Simulation summary

Formula  Case  Theory  Remark  Result
isolated Si⁰–Sn⁰ atom pair  CM-frame energies, classical scattering off the repulsive wall of the lowest electronic state found  scalar-relativistic LDA  not checked against measurements; the basis may hold a barely bound electron too tightly  elastic momentum-transfer cross section Q<sub>m</sub> at 3000 eV 0.581 Å²
isolated Fe⁰–Os⁰ atom pair  CM-frame energies, classical scattering off the repulsive wall of the lowest electronic state found  scalar-relativistic MP2  not checked against measurements; less sure, as one determinant describes the pair poorly; far from CCSD(T), as second order isn't enough  elastic momentum-transfer cross section Q<sub>m</sub> at 100 eV 3.93 Å²
isolated Si⁰–Pt⁰ atom pair  CM-frame energies, classical scattering off the repulsive wall of the lowest electronic state found  scalar-relativistic PBE0  not checked against measurements  elastic momentum-transfer cross section Q<sub>m</sub> at 100 eV 3.90 Å²; elastic momentum-transfer cross section Q<sub>m</sub> at 300 eV 2.48 Å²; elastic momentum-transfer cross section Q<sub>m</sub> at 1000 eV 1.31 Å²; elastic momentum-transfer cross section Q<sub>m</sub> at 3000 eV 0.663 Å²
isolated Sr⁰–Ru⁰ atom pair  CM-frame energies, classical scattering off the repulsive wall of the lowest electronic state found  scalar-relativistic MP2  not checked against measurements; far from CCSD(T), as second order isn't enough  elastic momentum-transfer cross section Q<sub>m</sub> at 100 eV 4.53 Å²; elastic momentum-transfer cross section Q<sub>m</sub> at 300 eV 3.00 Å²; elastic momentum-transfer cross section Q<sub>m</sub> at 1000 eV 1.70 Å²; elastic momentum-transfer cross section Q<sub>m</sub> at 3000 eV 0.888 Å²
isolated Rh⁰–Bi⁰ atom pair  CM-frame energies, classical scattering off the repulsive wall of the lowest electronic state found  scalar-relativistic MP2  not checked against measurements; far from CCSD(T), as second order isn't enough  elastic momentum-transfer cross section Q<sub>m</sub> at 100 eV 5.73 Å²; elastic momentum-transfer cross section Q<sub>m</sub> at 300 eV 3.80 Å²
isolated Cl⁰–Kr⁰ atom pair  CM-frame energies, classical scattering off the repulsive wall of the lowest electronic state found  scalar-relativistic PBE0  not checked against measurements  elastic momentum-transfer cross section Q<sub>m</sub> at 100 eV 4.09 Å²; elastic momentum-transfer cross section Q<sub>m</sub> at 300 eV 2.39 Å²; elastic momentum-transfer cross section Q<sub>m</sub> at 1000 eV 1.14 Å²; elastic momentum-transfer cross section Q<sub>m</sub> at 3000 eV 0.543 Å²
isolated Ga⁰–Hg⁰ atom pair  CM-frame energies, classical scattering off the repulsive wall of the lowest electronic state found  scalar-relativistic LDA  not checked against measurements  elastic momentum-transfer cross section Q<sub>m</sub> at 100 eV 4.78 Å²; elastic momentum-transfer cross section Q<sub>m</sub> at 300 eV 3.11 Å²; elastic momentum-transfer cross section Q<sub>m</sub> at 1000 eV 1.74 Å²; elastic momentum-transfer cross section Q<sub>m</sub> at 3000 eV 0.970 Å²
isolated Al⁰–Cr⁰ atom pair  CM-frame energies, classical scattering off the repulsive wall of the lowest electronic state found  scalar-relativistic r²SCAN  not checked against measurements  elastic momentum-transfer cross section Q<sub>m</sub> at 100 eV 3.04 Å²; elastic momentum-transfer cross section Q<sub>m</sub> at 300 eV 1.74 Å²; elastic momentum-transfer cross section Q<sub>m</sub> at 1000 eV 0.782 Å²; elastic momentum-transfer cross section Q<sub>m</sub> at 3000 eV 0.353 Å²
isolated Cl⁰–Fe⁰ atom pair  CM-frame energies, classical scattering off the repulsive wall of the lowest electronic state found  scalar-relativistic r²SCAN  not checked against measurements  elastic momentum-transfer cross section Q<sub>m</sub> at 100 eV 2.98 Å²; elastic momentum-transfer cross section Q<sub>m</sub> at 300 eV 1.79 Å²; elastic momentum-transfer cross section Q<sub>m</sub> at 1000 eV 0.927 Å²; elastic momentum-transfer cross section Q<sub>m</sub> at 3000 eV 0.434 Å²
isolated N⁰–Ir⁰ atom pair  CM-frame energies, classical scattering off the repulsive wall of the lowest electronic state found  scalar-relativistic LDA  not checked against measurements  elastic momentum-transfer cross section Q<sub>m</sub> at 100 eV 2.58 Å²; elastic momentum-transfer cross section Q<sub>m</sub> at 300 eV 1.66 Å²; elastic momentum-transfer cross section Q<sub>m</sub> at 1000 eV 0.879 Å²; elastic momentum-transfer cross section Q<sub>m</sub> at 3000 eV 0.422 Å²
an isolated pair of neutral Co and Cd atoms  lowest electronic state found, classical scattering by the repulsive part of the potential, by centre-of-mass energy  scalar-relativistic r²SCAN  not checked against measurements  elastic momentum-transfer cross section Q<sub>m</sub> at 100 eV 4.29 Å²; elastic momentum-transfer cross section Q<sub>m</sub> at 300 eV 2.64 Å²; elastic momentum-transfer cross section Q<sub>m</sub> at 1000 eV 1.43 Å²; elastic momentum-transfer cross section Q<sub>m</sub> at 3000 eV 0.774 Å²
isolated Cl⁰–Ag⁰ atom pair  CM-frame energies, classical scattering off the repulsive wall of the lowest electronic state found  scalar-relativistic ωB97M-V  not checked against measurements  elastic momentum-transfer cross section Q<sub>m</sub> at 100 eV 3.84 Å²; elastic momentum-transfer cross section Q<sub>m</sub> at 300 eV 2.39 Å²; elastic momentum-transfer cross section Q<sub>m</sub> at 1000 eV 1.29 Å²; elastic momentum-transfer cross section Q<sub>m</sub> at 3000 eV 0.627 Å²
an isolated pair of neutral Si and Ge atoms  lowest electronic state found, classical scattering by the repulsive part of the potential, by centre-of-mass energy  scalar-relativistic PBE0  not checked against measurements  elastic momentum-transfer cross section Q<sub>m</sub> at 100 eV 3.13 Å²; elastic momentum-transfer cross section Q<sub>m</sub> at 300 eV 1.83 Å²; elastic momentum-transfer cross section Q<sub>m</sub> at 1000 eV 0.940 Å²; elastic momentum-transfer cross section Q<sub>m</sub> at 3000 eV 0.436 Å²
isolated P⁰–Nb⁰ atom pair  CM-frame energies, classical scattering off the repulsive wall of the lowest electronic state found  scalar-relativistic LDA  not checked against measurements  elastic momentum-transfer cross section Q<sub>m</sub> at 100 eV 3.77 Å²; elastic momentum-transfer cross section Q<sub>m</sub> at 300 eV 2.30 Å²; elastic momentum-transfer cross section Q<sub>m</sub> at 1000 eV 1.12 Å²; elastic momentum-transfer cross section Q<sub>m</sub> at 3000 eV 0.539 Å²
isolated Fe⁰–Bi⁰ atom pair  CM-frame energies, classical scattering off the repulsive wall of the lowest electronic state found  scalar-relativistic MP2  not checked against measurements; less sure, as one determinant describes the pair poorly  elastic momentum-transfer cross section Q<sub>m</sub> at 100 eV 4.80 Å²; elastic momentum-transfer cross section Q<sub>m</sub> at 300 eV 3.06 Å²
isolated Cu⁰–Hf⁰ atom pair  CM-frame energies, classical scattering off the repulsive wall of the lowest electronic state found  scalar-relativistic LDA  not checked against measurements  elastic momentum-transfer cross section Q<sub>m</sub> at 100 eV 4.07 Å²; elastic momentum-transfer cross section Q<sub>m</sub> at 300 eV 2.66 Å²; elastic momentum-transfer cross section Q<sub>m</sub> at 1000 eV 1.56 Å²; elastic momentum-transfer cross section Q<sub>m</sub> at 3000 eV 0.880 Å²
isolated Rh⁰–W⁰ atom pair  CM-frame energies, classical scattering off the repulsive wall of the lowest electronic state found  scalar-relativistic MP2  not checked against measurements; far from CCSD(T), as second order isn't enough  elastic momentum-transfer cross section Q<sub>m</sub> at 100 eV 4.70 Å²
an isolated pair of neutral V and Y atoms  lowest electronic state found, classical scattering by the repulsive part of the potential, by centre-of-mass energy  scalar-relativistic r²SCAN  not checked against measurements  elastic momentum-transfer cross section Q<sub>m</sub> at 100 eV 3.87 Å²; elastic momentum-transfer cross section Q<sub>m</sub> at 300 eV 2.43 Å²; elastic momentum-transfer cross section Q<sub>m</sub> at 1000 eV 1.31 Å²; elastic momentum-transfer cross section Q<sub>m</sub> at 3000 eV 0.649 Å²
isolated N⁰–Fe⁰ atom pair  CM-frame energies, classical scattering off the repulsive wall of the lowest electronic state found  scalar-relativistic CCSD(T)  not checked against measurements  elastic momentum-transfer cross section Q<sub>m</sub> at 100 eV 1.82 Å²; elastic momentum-transfer cross section Q<sub>m</sub> at 300 eV 1.10 Å²; elastic momentum-transfer cross section Q<sub>m</sub> at 1000 eV 0.543 Å²; elastic momentum-transfer cross section Q<sub>m</sub> at 3000 eV 0.227 Å²
isolated P⁰–Kr⁰ atom pair  CM-frame energies, classical scattering off the repulsive wall of the lowest electronic state found  scalar-relativistic Hartree-Fock  not checked against measurements  elastic momentum-transfer cross section Q<sub>m</sub> at 100 eV 4.03 Å²; elastic momentum-transfer cross section Q<sub>m</sub> at 300 eV 2.27 Å²; elastic momentum-transfer cross section Q<sub>m</sub> at 1000 eV 1.08 Å²; elastic momentum-transfer cross section Q<sub>m</sub> at 3000 eV 0.504 Å²
an isolated pair of neutral Br and Cd atoms  lowest electronic state found, classical scattering by the repulsive part of the potential, by centre-of-mass energy  scalar-relativistic PBE0  not checked against measurements  elastic momentum-transfer cross section Q<sub>m</sub> at 100 eV 4.72 Å²; elastic momentum-transfer cross section Q<sub>m</sub> at 300 eV 3.03 Å²; elastic momentum-transfer cross section Q<sub>m</sub> at 1000 eV 1.71 Å²; elastic momentum-transfer cross section Q<sub>m</sub> at 3000 eV 0.888 Å²
isolated He⁰–Bi⁰ atom pair  CM-frame energies, classical scattering off the repulsive wall of the lowest electronic state found  scalar-relativistic ωB97M-V  not checked against measurements  elastic momentum-transfer cross section Q<sub>m</sub> at 100 eV 2.02 Å²; elastic momentum-transfer cross section Q<sub>m</sub> at 300 eV 1.03 Å²; elastic momentum-transfer cross section Q<sub>m</sub> at 1000 eV 0.436 Å²; elastic momentum-transfer cross section Q<sub>m</sub> at 3000 eV 0.172 Å²
isolated O⁰–Xe⁰ atom pair  CM-frame energies, classical scattering off the repulsive wall of the lowest electronic state found  scalar-relativistic r²SCAN  not checked against measurements  elastic momentum-transfer cross section Q<sub>m</sub> at 100 eV 3.19 Å²; elastic momentum-transfer cross section Q<sub>m</sub> at 300 eV 1.93 Å²; elastic momentum-transfer cross section Q<sub>m</sub> at 1000 eV 0.930 Å²; elastic momentum-transfer cross section Q<sub>m</sub> at 3000 eV 0.425 Å²
isolated F⁰–Pb⁰ atom pair  CM-frame energies, classical scattering off the repulsive wall of the lowest electronic state found  scalar-relativistic CCSD(T)  not checked against measurements  elastic momentum-transfer cross section Q<sub>m</sub> at 100 eV 3.52 Å²; elastic momentum-transfer cross section Q<sub>m</sub> at 300 eV 2.14 Å²; elastic momentum-transfer cross section Q<sub>m</sub> at 1000 eV 1.10 Å²; elastic momentum-transfer cross section Q<sub>m</sub> at 3000 eV 0.535 Å²
isolated B⁰–Ga⁰ atom pair  CM-frame energies, classical scattering off the repulsive wall of the lowest electronic state found  scalar-relativistic CCSD(T)  not checked against measurements  elastic momentum-transfer cross section Q<sub>m</sub> at 100 eV 2.02 Å²; elastic momentum-transfer cross section Q<sub>m</sub> at 300 eV 1.08 Å²; elastic momentum-transfer cross section Q<sub>m</sub> at 1000 eV 0.486 Å²; elastic momentum-transfer cross section Q<sub>m</sub> at 3000 eV 0.193 Å²
isolated Ge⁰–Tl⁰ atom pair  CM-frame energies, classical scattering off the repulsive wall of the lowest electronic state found  scalar-relativistic r²SCAN  not checked against measurements  elastic momentum-transfer cross section Q<sub>m</sub> at 100 eV 4.87 Å²; elastic momentum-transfer cross section Q<sub>m</sub> at 300 eV 3.19 Å²; elastic momentum-transfer cross section Q<sub>m</sub> at 1000 eV 1.81 Å²; elastic momentum-transfer cross section Q<sub>m</sub> at 3000 eV 0.998 Å²
an isolated pair of neutral Pd and Cs atoms  lowest electronic state found, classical scattering by the repulsive part of the potential, by centre-of-mass energy  scalar-relativistic Hartree-Fock  not checked against measurements  elastic momentum-transfer cross section Q<sub>m</sub> at 100 eV 5.39 Å²; elastic momentum-transfer cross section Q<sub>m</sub> at 300 eV 3.58 Å²; elastic momentum-transfer cross section Q<sub>m</sub> at 1000 eV 2.05 Å²; elastic momentum-transfer cross section Q<sub>m</sub> at 3000 eV 1.10 Å²
isolated Mn⁰–Ni⁰ atom pair  CM-frame energies, classical scattering off the repulsive wall of the lowest electronic state found  scalar-relativistic ωB97M-V  not checked against measurements  elastic momentum-transfer cross section Q<sub>m</sub> at 100 eV 3.08 Å²; elastic momentum-transfer cross section Q<sub>m</sub> at 300 eV 1.91 Å²; elastic momentum-transfer cross section Q<sub>m</sub> at 1000 eV 1.04 Å²; elastic momentum-transfer cross section Q<sub>m</sub> at 3000 eV 0.551 Å²
isolated H⁰–As⁰ atom pair  CM-frame energies, classical scattering off the repulsive wall of the lowest electronic state found  scalar-relativistic ωB97M-V  not checked against measurements  elastic momentum-transfer cross section Q<sub>m</sub> at 100 eV 0.884 Å²; elastic momentum-transfer cross section Q<sub>m</sub> at 300 eV 0.382 Å²; elastic momentum-transfer cross section Q<sub>m</sub> at 1000 eV 0.135 Å²; elastic momentum-transfer cross section Q<sub>m</sub> at 3000 eV 0.0427 Å²
isolated Nb⁰–Re⁰ atom pair  CM-frame energies, classical scattering off the repulsive wall of the lowest electronic state found  scalar-relativistic MP2  not checked against measurements; less sure, as one determinant describes the pair poorly; far from CCSD(T), as second order isn't enough  elastic momentum-transfer cross section Q<sub>m</sub> at 100 eV 4.62 Å²; elastic momentum-transfer cross section Q<sub>m</sub> at 300 eV 3.20 Å²; elastic momentum-transfer cross section Q<sub>m</sub> at 1000 eV 1.91 Å²; elastic momentum-transfer cross section Q<sub>m</sub> at 3000 eV 1.07 Å²
isolated Y⁰–Cs⁰ atom pair  CM-frame energies, classical scattering off the repulsive wall of the lowest electronic state found  scalar-relativistic ωB97M-V  not checked against measurements  elastic momentum-transfer cross section Q<sub>m</sub> at 100 eV 6.11 Å²; elastic momentum-transfer cross section Q<sub>m</sub> at 300 eV 3.67 Å²; elastic momentum-transfer cross section Q<sub>m</sub> at 1000 eV 1.93 Å²; elastic momentum-transfer cross section Q<sub>m</sub> at 3000 eV 1.02 Å²
an isolated pair of neutral Ne and Al atoms  lowest electronic state found, classical scattering by the repulsive part of the potential, by centre-of-mass energy  scalar-relativistic MP2  not checked against measurements  elastic momentum-transfer cross section Q<sub>m</sub> at 100 eV 2.22 Å²; elastic momentum-transfer cross section Q<sub>m</sub> at 300 eV 1.23 Å²; elastic momentum-transfer cross section Q<sub>m</sub> at 1000 eV 0.492 Å²; elastic momentum-transfer cross section Q<sub>m</sub> at 3000 eV 0.196 Å²